Computed values

MACE-MPA-0 (machine-learned potential) gives orthorhombic Nb3V [Cmcm] (remark: without LO-TO splitting) a highest zone-center phonon of 218 cm⁻¹.